First-principles data

The (101) surface plane of K2SeBr6 (potassium hexabromoselenate) (P4/mnc, no. 128) (Br termination above KBr, from the bulk band edges) was studied in DFT-HSE06, where its electron affinity χ equals 4.29 eV.
Within DFT-HSE06, the (001) surface plane of bandylite (CuBO4H4Cl) (Cl termination above 4 H, from the bulk band edges) is found to have an electron affinity χ of 4.07 eV.
Within DFT-HSE06, the Si2BAs(101) surface (I-42d, no. 122) (a half layer of Si termination above As, from the bulk band edges) is found to have an electron affinity χ of 4.48 eV.
The (001) surface of SnSO4 (P-1) (ending in O over Sn, from the bulk band edges) was studied in r²SCAN+rVV10, where its electron affinity χ equals 2.05 eV.